PBE0-D3(BJ)/SMD//B3LYP-D4 with 12 explicit outer waters predicts that the aqueous equilibrium [MoO4]²⁻ + C2H2O4 ⇌ [MoO3(C2O4)(H2O)]²⁻ (ligand, in any protonation state: oxalate) (remark: not checked against measurements, and ωB97M-V/SMD's mean absolute error on binding constants is 1.8 log units) has a log10 of the equilibrium constant at 25 °C of 5.6.